Simulation summary

With DFT (PBEsol), we obtain for orthorhombic FeSeS [Pmn2_1] (+2.4% biaxial strain parallel to (100)) an energy relative to the unstrained cell of 15.71 meV/atom and a mean in-plane stress, positive in tension of 7.081 GPa.
With PET-OMat-S (machine-learned potential), we obtain for monoclinic ordered W0.75Mo0.25Si2 [C2/m] (+3% biaxial strain parallel to (010)) an energy relative to the unstrained cell of 36.67 meV/atom and a mean in-plane stress, positive in tension of 13.44 GPa.
With PET-OMat-S (machine-learned potential), we obtain for orthorhombic BaIn2Al2 intermetallic [Imm2] (+3.6% equibiaxial strain in (001), other strain components zero) an energy relative to the unstrained cell of 17.54 meV/atom and a mean in-plane stress, positive in tension of 2.589 GPa.
Calculations on C16 Zr2Ni [I4/mcm] (+0.8% biaxial strain parallel to (001)) with EAM (force field) yield an energy relative to the unstrained cell of 1.001 meV/atom and a mean in-plane stress, positive in tension of 1.138 GPa.
With CHGNet 0.3.0 (machine-learned potential), we obtain for rhombohedral titanium bismuth iron oxide (TiBiFe2O6) [R3] (-1% biaxial strain parallel to (0001)) an energy relative to the unstrained cell of 1.517 meV/atom and a mean in-plane stress, positive in tension of -1.998 GPa.
With PET-OMat-S (machine-learned potential), we obtain for orthorhombic CoPt2NiAl4 intermetallic [Amm2] (+4.5% equibiaxial strain in (001), other strain components zero) an energy relative to the unstrained cell of 57.26 meV/atom and a mean in-plane stress, positive in tension of 13.63 GPa.
With SevenNet-l3i5 (machine-learned potential), we obtain for perovskite-type Mn4C [Pm-3m] (-1% biaxial strain parallel to (111)) an energy relative to the unstrained cell of 0.938 meV/atom and a mean in-plane stress, positive in tension of -1.438 GPa.
Calculations on triclinic BiSbSeTe2 [P1] ([100]–[001] shear strain: +2.25%) with SevenNet-l3i5+D3(BJ) (machine-learned potential) yield an energy relative to the unstrained cell of 1.386 meV/atom and a shear stress of 0.640 GPa.
Calculations on 3C-SiC [F-43m] (+1% biaxial strain parallel to (001)) with non-SCC DFTB (tight binding) yield an energy relative to the unstrained cell of 2.813 meV/atom and a mean in-plane stress, positive in tension of 4.178 GPa.
Calculations on monoclinic Nb4VC2N3 [Cm] (-2% biaxial strain parallel to (001)) with PET-OMat-S (machine-learned potential) yield an energy relative to the unstrained cell of 14.76 meV/atom and a mean in-plane stress, positive in tension of -10.95 GPa.
With LAK, we obtain for rhombohedral ordered Sc0.5In0.5N [R-3m] (-1% biaxial strain parallel to (0001)) an energy relative to the unstrained cell of 4.000 meV/atom and a mean in-plane stress, positive in tension of -4.593 GPa.
Calculations on trigonal tantalum niobium vanadium nitride (Ta2Nb3VN6) [P3m1] (+3% strain applied along the [1-100] axis) with DFT (PBEsol) yield an energy relative to the unstrained cell of 14.76 meV/atom and a uniaxial stress, positive in tension of 15.69 GPa.
Calculations on SnO2 [I4/m] (+1.6% uniaxial strain along [001], other dimensions held) with PET-OMat-S (machine-learned potential) yield an energy relative to the unstrained cell of 3.159 meV/atom and a uniaxial stress, positive in tension of 3.931 GPa.
With DFT (PBEsol), we obtain for rhombohedral ordered ZnSe0.5Te0.5 [R3m] (+2% strain applied along the [0001] axis) an energy relative to the unstrained cell of 2.596 meV/atom and a uniaxial stress, positive in tension of 1.752 GPa.
With PBE+D3(BJ), we obtain for AuBr [P42/ncm] (-2.4% biaxial strain in the (001) plane) an energy relative to the unstrained cell of 3.422 meV/atom and a mean in-plane stress, positive in tension of -0.884 GPa.
Calculations on orthorhombic AuTe2I [Pmma] (uniaxially strained by -2.4% along [010], zero transverse strain) with DFT (r2SCAN) yield an energy relative to the unstrained cell of 5.415 meV/atom and a uniaxial stress, positive in tension of -2.322 GPa.